I4/m CsAgO(110) on F-43m ZnSe(110) was studied in r2SCAN+rVV10 with HSE06 band edges, where its valence band offset E$_{v}$(film) − E$_{v}$(substrate) equals 0.960 eV and its conduction band offset E$_{c}$(film) − E$_{c}$(substrate) equals 1.35 eV.
Within r2SCAN+rVV10 with HSE06 band edges, R-3m CaCN2(01-12) on P42/n Ag4SiO4(111) is found to have a valence band offset E$_{v}$(film) − E$_{v}$(substrate) of 0.620 eV and a conduction band offset E$_{c}$(film) − E$_{c}$(substrate) of 3.68 eV.
the cubic SrTiO$_{3}$(100)/orthorhombic Bi$_{2}$SiO$_{5}$(100) heterointerface, fit 2 was studied in r2SCAN+rVV10 with HSE06 band edges, where its valence band offset E$_{v}$(film) − E$_{v}$(substrate) equals -0.110 eV and its conduction band offset E$_{c}$(film) − E$_{c}$(substrate) equals -0.513 eV.
the cubic BaZrO$_{3}$(100)/tetragonal CdSnAs$_{2}$(110) heterointerface, fit 4 was studied in r2SCAN+rVV10 with HSE06 band edges, where its valence band offset E$_{v}$(film) − E$_{v}$(substrate) equals -1.94 eV and its conduction band offset E$_{c}$(film) − E$_{c}$(substrate) equals 2.54 eV.
Within r2SCAN+rVV10 with HSE06 band edges, the cubic AgCl(111)/hexagonal BN(0001) heterointerface is found to have a valence band offset E$_{v}$(film) − E$_{v}$(substrate) of 0.651 eV and a conduction band offset E$_{c}$(film) − E$_{c}$(substrate) of -2.51 eV.
the zircon-type ZrSiO$_{4}$(110)/enargite Cu$_{3}$AsS$_{4}$(110) heterointerface was studied in r2SCAN+rVV10 with HSE06 band edges, where its valence band offset E$_{v}$(film) − E$_{v}$(substrate) equals -3.58 eV and its conduction band offset E$_{c}$(film) − E$_{c}$(substrate) equals 1.94 eV.
Within r2SCAN+rVV10 with HSE06 band edges, the hexagonal MnTe(10$\bar{1}$0)/wurtzite-stannite Cu$_{2}$MgSiSe$_{4}$(010) heterointerface is found to have a valence band offset E$_{v}$(film) − E$_{v}$(substrate) of -0.0423 eV and a conduction band offset E$_{c}$(film) − E$_{c}$(substrate) of -1.09 eV.
Within r2SCAN+rVV10 with HSE06 band edges, Fd-3m Si(110) on Pnma YF3(010), fit 2 is found to have a valence band offset E$_{v}$(film) − E$_{v}$(substrate) of 6.42 eV and a conduction band offset E$_{c}$(film) − E$_{c}$(substrate) of -2.78 eV.